Compound & Symmetry & System & Functional & Result \\
\hline
PtGe₂ & Fm3̄m, #225 & - & r2SCAN meta-GGA & density 10.39 g/cm³; mean distance to the nearest neighbour 2.604 Å; lattice constant a 6.014 Å; mean distance from Ge to its 4 nearest neighbours 2.604 Å \\
MgCu2SnS4 & P-42m & - & HSE06 hybrid DFT & median energy of the optical transitions 5.892 eV \\
LaZnAl₂Ge & I4mm, #107 & - & r2SCAN meta-GGA & computed band gap 0.00 eV \\
CdHgOTe & P-4 & 2 + 2 superlattice & DFT (PBEsol) & computed band gap 0.00 eV \\